According to PBEsol+DMFT, Al₄AgNi₂Co (P4/mmm) has a largest lasting moment of a d shell in the paramagnet of 0.332 μB and a largest instantaneous moment of a d shell of 1.314 μB.